First-principles data

1. aqueous [Ti(H2PO4)(OH)(H2O)4]⁺, octahedral, doublet, ligand bound by 1 phosphoryl O, protonated at phosphoryl O ×2; ligand, in any protonation state: phosphate: B3LYP-D4/C-PCM with no outer waters distance from the most positive H to its bonded O atom 0.973 Å, zero-point vibrational energy (ZPVE) 391.5 kJ mol⁻¹, titanium coordination number (CN) 6
2. dication [Rh(NH$_3$)(OH)(H$_2$O)$_4$]²⁺ in water, octahedral, singlet: B3LYP-D4/C-PCM with no outer waters distance from the most positive H to its bonded O atom 0.975 Å, zero-point vibrational energy (ZPVE) 408.2 kJ mol⁻¹, rhodium coordination number (CN) 6
3. dication [V(NH$_3$)(H$_2$O)$_5$]²⁺ in water, octahedral, quartet: B3LYP-D4/C-PCM with no outer waters distance from the most positive H to its bonded O atom 0.971 Å, zero-point vibrational energy (ZPVE) 419.0 kJ mol⁻¹, vanadium coordination number (CN) 6
4. aqueous species Sn(C$_2$O$_4$)(OH)⁻, distorted trigonal pyramidal, singlet, ligand bound by 2 carboxyl O; ligand, in any protonation state: oxalate: B3LYP-D4/C-PCM with no outer waters distance from the most positive H to its bonded O atom 0.970 Å, zero-point vibrational energy (ZPVE) 99.4 kJ mol⁻¹, tin coordination number (CN) 3
5. [Ru(C$_2$H$_4$NO$_2$)$_2$(OH)(H$_2$O)]⁰(aq), octahedral, doublet, ligand bound by 2 amine N and 2 carboxyl O; ligand, in any protonation state: glycinate: B3LYP-D4/C-PCM with no outer waters distance from the most positive H to its bonded O atom 0.972 Å, zero-point vibrational energy (ZPVE) 476.8 kJ mol⁻¹, ruthenium coordination number (CN) 6
6. aqueous [HfCl3(H2O)4]⁺, pentagonal bipyramidal, singlet: B3LYP-D4/C-PCM with no outer waters distance from the most positive H to its bonded O atom 0.973 Å, zero-point vibrational energy (ZPVE) 268.6 kJ mol⁻¹, hafnium coordination number (CN) 7
7. [Y(C$_2$H$_5$O$_7$P$_2$)(H$_2$O)$_6$]⁰(aq), square antiprismatic, singlet, ligand bound by 2 phosphoryl O, protonated at alcohol O and phosphoryl O; ligand, in any protonation state: 1-hydroxyethane-1,1-diphosphonate: B3LYP-D4/C-PCM with no outer waters distance from the most positive H to its bonded O atom 0.970 Å, zero-point vibrational energy (ZPVE) 635.5 kJ mol⁻¹, yttrium coordination number (CN) 8
8. aqueous [Hf(HPO4)(H2PO4)(OH)3(H2O)]²⁻, distorted octahedral, singlet, ligand bound by 2 phosphoryl O, protonated at phosphoryl O ×3; ligand, in any protonation state: phosphate: B3LYP-D4/C-PCM with no outer waters distance from the most positive H to its bonded O atom 0.971 Å, zero-point vibrational energy (ZPVE) 334.3 kJ mol⁻¹, hafnium coordination number (CN) 6
9. [Pt(C$_3$H$_2$O$_4$)(OH)$_2$(H$_2$O)$_2$]⁰(aq), octahedral, singlet, ligand bound by 2 carboxyl O; ligand, in any protonation state: malonate: B3LYP-D4/C-PCM with no outer waters distance from the most positive H to its bonded O atom 0.977 Å, zero-point vibrational energy (ZPVE) 351.6 kJ mol⁻¹, platinum coordination number (CN) 6
10. dication [V(C$_2$H$_4$O$_2$)(OH)(H$_2$O)$_4$]²⁺ in water, octahedral, triplet, ligand bound by 1 carboxyl O, protonated at carboxyl O; ligand, in any protonation state: acetate: B3LYP-D4/C-PCM with no outer waters distance from the most positive H to its bonded O atom 0.972 Å, zero-point vibrational energy (ZPVE) 460.1 kJ mol⁻¹, vanadium coordination number (CN) 6
11. dication [Fe(C$_2$H$_3$N$_3$)$_2$(H$_2$O)$_4$]²⁺ in water, octahedral, quintet, ligand bound by 2 ring N, protonated at ring N ×2; ligand, in any protonation state: 1,2,4-triazole: B3LYP-D4/C-PCM with no outer waters distance from the most positive H to its bonded O atom 0.971 Å, zero-point vibrational energy (ZPVE) 581.8 kJ mol⁻¹, iron coordination number (CN) 6
12. [Co(H$_3$SiO$_4$)$_2$(H$_2$O)$_4$]⁺ dissolved in water, octahedral, singlet, ligand bound by 2 O, protonated at O ×6; ligand, in any protonation state: silicate: B3LYP-D4/C-PCM with no outer waters distance from the most positive H to its bonded O atom 0.974 Å, zero-point vibrational energy (ZPVE) 529.5 kJ mol⁻¹, cobalt coordination number (CN) 6
13. [Ce(C$_5$H$_7$NO$_4$)(H$_2$O)$_5$]⁺ dissolved in water, square antiprismatic, doublet, ligand bound by 1 amine N and 2 carboxyl O; ligand, in any protonation state: L-glutamate: B3LYP-D4/C-PCM with no outer waters distance from the most positive H to its bonded O atom 0.970 Å, zero-point vibrational energy (ZPVE) 648.8 kJ mol⁻¹, cerium coordination number (CN) 8
14. [Ce(H$_2$P$_2$O$_7$)(H$_2$O)$_7$]⁺ dissolved in water, capped square antiprismatic, doublet, ligand bound by 2 phosphoryl O, protonated at phosphoryl O ×2; ligand, in any protonation state: pyrophosphate: B3LYP-D4/C-PCM with no outer waters distance from the most positive H to its bonded O atom 0.973 Å, zero-point vibrational energy (ZPVE) 578.4 kJ mol⁻¹, cerium coordination number (CN) 9
15. [Ga(C$_{10}$H$_{13}$N$_2$O$_8$)(H$_2$O)]⁰(aq), octahedral, singlet, ligand bound by 2 amine N and 3 carboxyl O, protonated at carboxyl O; ligand, in any protonation state: ethylenediaminetetraacetate: B3LYP-D4/C-PCM with no outer waters distance from the most positive H to its bonded O atom 0.972 Å, zero-point vibrational energy (ZPVE) 729.6 kJ mol⁻¹, gallium coordination number (CN) 6
16. [Au(C$_2$H$_3$O$_2$)$_2$(H$_2$O)$_2$]⁺ dissolved in water, square planar, singlet, ligand bound by 2 carboxyl O; ligand, in any protonation state: acetate: B3LYP-D4/C-PCM with no outer waters distance from the most positive H to its bonded O atom 0.978 Å, zero-point vibrational energy (ZPVE) 400.9 kJ mol⁻¹, gold coordination number (CN) 4
17. dication [Y(C$_6$H$_5$O$_2$)(H$_2$O)$_6$]²⁺ in water, dodecahedral, singlet, ligand bound by 1 phenolic O and 1 phenolic OH, protonated at coordinated phenolic O; ligand, in any protonation state: catecholate: B3LYP-D4/C-PCM with no outer waters distance from the most positive H to its bonded O atom 0.970 Å, zero-point vibrational energy (ZPVE) 636.7 kJ mol⁻¹, yttrium coordination number (CN) 8
18. [Ir(C$_6$H$_5$N$_3$)(H$_2$O)$_5$]³⁺ in aqueous solution, octahedral, singlet, ligand bound by 1 ring N, protonated at ring N; ligand, in any protonation state: benzotriazole: B3LYP-D4/C-PCM with no outer waters distance from the most positive H to its bonded O atom 0.976 Å, zero-point vibrational energy (ZPVE) 632.2 kJ mol⁻¹, iridium coordination number (CN) 6
19. dication [ScBr(H$_2$O)$_5$]²⁺ in water, octahedral, singlet: B3LYP-D4/C-PCM with no outer waters distance from the most positive H to its bonded O atom 0.972 Å, zero-point vibrational energy (ZPVE) 316.8 kJ mol⁻¹, scandium coordination number (CN) 6
20. aqueous species Ta(HPO$_4$)(H$_2$PO$_4$)(OH)$_3$⁻, distorted octahedral, singlet, ligand bound by 3 phosphoryl O, protonated at phosphoryl O ×3; ligand, in any protonation state: phosphate: B3LYP-D4/C-PCM with no outer waters distance from the most positive H to its bonded O atom 0.974 Å, zero-point vibrational energy (ZPVE) 276.4 kJ mol⁻¹, tantalum coordination number (CN) 6
21. aqueous species As(C$_2$O$_4$)$_2$(OH)$_2$⁻, octahedral, singlet, ligand bound by 4 carboxyl O; ligand, in any protonation state: oxalate: B3LYP-D4/C-PCM with no outer waters distance from the most positive H to its bonded O atom 0.973 Å, zero-point vibrational energy (ZPVE) 217.1 kJ mol⁻¹, arsenic coordination number (CN) 6